Computed values

Crystal & System & Method & Remark & Result \\
\hline
amorphous Ga-Zn oxide (Ga:Zn = 1:2) & O atom (of a hydroxyl; neighbours Ga at 1.94 Å (which has 5 O), Ga at 2.03 Å (6 O), Zn at 2.10 Å (4 O); H at 0.973 Å; 0.97 Å from the defect) at interstitial H (charge +1; as a hydroxyl; nearest metals Ga at 2.5 Å, Zn at 2.6 Å, Zn at 2.7 Å, Ga at 2.8 Å and Zn at 3.0 Å) & r2SCAN meta-GGA & such values missed their lab check; a learned potential made the glass; includes a lasting rearrangement of the glass & ¹⁷O NMR quadrupolar coupling parameter C_Q -6.92 MHz; quadrupolar asymmetry parameter η$_Q$ 0.44 \\
a-InGaZnO (In:Ga:Zn = 1:4:1) & O atom (bonded to 2 Ga and 1 Zn; 3.23 Å from the defect) at interstitial H (charge +1; as a hydroxyl; nearest metals Zn at 2.5 Å, Ga at 2.5 Å, Ga at 2.6 Å, Zn at 2.6 Å and Ga at 2.7 Å) & r2SCAN meta-GGA & such values missed their lab check; a learned potential made the glass & ¹⁷O NMR quadrupolar coupling parameter C_Q -3.59 MHz; quadrupolar asymmetry parameter η$_Q$ 0.89 \\
non-crystalline In-Ga oxide of metal composition In:Ga = 1:5 & O atom (bonded to 1 In and 2 Ga; 3.82 Å from the defect) at an O vacancy holding two H (charge +2; as one H on metal and a hydroxyl; the missing O was bonded to 1 In and 2 Ga; nearest metals Ga at 1.8 Å, Ga at 1.9 Å, In at 2.5 Å, Ga at 3.2 Å and Ga at 3.6 Å) & LAK on r2SCAN geometries & such values missed their lab check; a learned potential made the glass & ¹⁷O NMR quadrupolar coupling parameter C_Q 4.75 MHz \\
a-InGaZnO (In:Ga:Zn = 3:1:1) & O atom (bonded to 2 In and 1 Ga; 2.52 Å from the defect) at an O vacancy holding two H (charge +2; as one H on metal and a hydroxyl; the missing O was bonded to 4 In; nearest metals In at 2.1 Å, In at 2.5 Å, In at 2.6 Å, In at 3.1 Å and In at 3.7 Å) & LAK on r2SCAN geometries & such values missed their lab check; a learned potential made the glass & ¹⁷O NMR quadrupolar coupling parameter C_Q 5.06 MHz \\
non-crystalline In-Ga oxide of metal composition In:Ga = 2:1 & O atom (bonded to 2 In and 1 Ga; 2.53 Å from the defect) at interstitial H (charge -1; as H on metal; nearest metals In at 1.8 Å, In at 1.8 Å, Ga at 3.0 Å, Ga at 3.1 Å and In at 3.3 Å) & HSE06 on r2SCAN geometries & such values missed their lab check; a learned potential made the glass; usually not the lowest form at this charge & ¹⁷O NMR quadrupolar coupling parameter C_Q 5.30 MHz \\
amorphous Ga-Zn oxide (Ga:Zn = 5:1) & O atom (bonded to 3 Ga; 2.08 Å from the defect) at an O vacancy (charge 0; the missing O was bonded to 3 Ga; nearest metals Ga at 1.5 Å, Ga at 1.5 Å, Ga at 2.0 Å, Ga at 3.2 Å and Zn at 3.3 Å) & LAK on r2SCAN geometries & such values missed their lab check; a learned potential made the glass & ¹⁷O NMR quadrupolar coupling parameter C_Q 2.24 MHz \\
amorphous In-Ga-Zn oxide (In:Ga:Zn = 3:2:1) & O atom (bonded to 3 In and 1 Zn; 3.93 Å from the defect) at an O vacancy with one H 2.0 Å away (charge -1; as H on metal; the missing O was bonded to 3 In and 1 Ga; the metals nearest to the vacant site are Ga at 1.8 Å, In at 1.8 Å, In at 2.2 Å, In at 2.4 Å and Ga at 3.8 Å) & r2SCAN meta-GGA & such values missed their lab check; a learned potential made the glass; it may ionize in a larger cell; metals trap two of the electrons, and in HSE06 such forms are almost never as stable as charge +1 & ¹⁷O NMR quadrupolar coupling parameter C_Q 3.15 MHz; quadrupolar asymmetry parameter η$_Q$ 0.24 \\
non-crystalline In-Ga oxide of metal composition In:Ga = 1:2 & O atom (bonded to 1 In and 2 Ga at 1.82 to 2.52 Å), pristine structure from quench run 7 & LAK on r2SCAN geometries & such values missed their lab check; a learned potential made the glass & ¹⁷O NMR quadrupolar coupling parameter C_Q -4.34 MHz \\
non-crystalline In-Ga oxide of metal composition In:Ga = 1:1 & O atom (bonded to 3 In and 1 Ga; 3.23 Å from the defect) at an O vacancy holding one H (charge +1; as H on metal; the missing O was bonded to 2 In and 2 Ga; nearest metals Ga at 1.6 Å, In at 2.2 Å, In at 2.3 Å, Ga at 2.6 Å and Ga at 3.6 Å) & r2SCAN meta-GGA & such values missed their lab check; a learned potential made the glass & ¹⁷O NMR quadrupolar coupling parameter C_Q -2.60 MHz; quadrupolar asymmetry parameter η$_Q$ 0.75 \\
non-crystalline In-Zn oxide of metal composition In:Zn = 1:2 & O atom (bonded to 2 In and 1 Zn; to 3 In and 1 Zn without the defect; 2.79 Å from the defect) at an O vacancy (charge +2; the missing O was bonded to 2 In and 2 Zn; nearest metals Zn at 1.7 Å, In at 2.2 Å, In at 2.3 Å, Zn at 2.9 Å and Zn at 3.2 Å) & HSE06 on r2SCAN geometries & such values missed their lab check; a learned potential made the glass & ¹⁷O NMR quadrupolar coupling parameter C_Q 2.79 MHz \\
amorphous Ga-Zn oxide (Ga:Zn = 1:1) & O atom (bonded to 3 Ga at 1.87 to 1.95 Å), defect-free, quenched sample 5 & r2SCAN with semicore states & such values missed their lab check; a learned potential made the glass & ¹⁷O NMR quadrupolar coupling parameter C_Q 5.70 MHz \\
a-InGaZnO (In:Ga:Zn = 10:1:1) & O atom (bonded to 4 In; to 3 In without the defect; 2.79 Å from the defect) at an O vacancy holding two H (charge 0; as two H on metals; the missing O was bonded to 2 Ga and 1 Zn; nearest metals Ga at 1.6 Å, Ga at 2.1 Å, Zn at 2.1 Å, Ga at 3.2 Å and In at 3.5 Å) & r2SCAN meta-GGA & such values missed their lab check; a learned potential made the glass; includes a lasting rearrangement of the glass & ¹⁷O NMR quadrupolar coupling parameter C_Q 2.41 MHz; quadrupolar asymmetry parameter η$_Q$ 0.64 \\
a-InGaZnO (In:Ga:Zn = 1:2:1) & O atom (bonded to 1 In, 1 Ga and 2 Zn at 1.88 to 2.32 Å) (the lower in coupling of 2 such), pristine structure from quench run 5 & LAK on r2SCAN geometries & such values missed their lab check; a learned potential made the glass & ¹⁷O NMR quadrupolar coupling parameter C_Q -2.58 MHz \\
a-InGaZnO (In:Ga:Zn = 2:3:1) & O atom (bonded to 1 In, 1 Ga and 2 Zn at 1.84 to 2.19 Å), pristine structure from quench run 7 & r2SCAN with semicore states & such values missed their lab check; a learned potential made the glass & ¹⁷O NMR quadrupolar coupling parameter C_Q -4.90 MHz \\
amorphous In-Ga-Zn oxide (In:Ga:Zn = 4:1:1) & O atom (bonded to 3 In and 1 Zn; 3.33 Å from the defect) at an O vacancy holding two H (charge +2; as one H on metal and a hydroxyl; the missing O was bonded to 3 In; nearest metals In at 2.1 Å, In at 2.1 Å, In at 2.2 Å, In at 3.0 Å and In at 3.5 Å) & HSE06 on r2SCAN geometries & such values missed their lab check; a learned potential made the glass; the structure isn't a minimum in HSE06 & ¹⁷O NMR quadrupolar coupling parameter C_Q -3.06 MHz \\
amorphous-phase Ga$_2$O$_3$ & O atom (bonded to 3 Ga; 3.48 Å from the defect) at an O vacancy holding one H (charge +1; as H on metal; the missing O was bonded to 3 Ga; nearest metals Ga at 1.9 Å, Ga at 2.2 Å, Ga at 2.2 Å, Ga at 3.2 Å and Ga at 3.4 Å) & HSE06 on r2SCAN geometries & such values missed their lab check; a learned potential made the glass & ¹⁷O NMR quadrupolar coupling parameter C_Q 6.29 MHz \\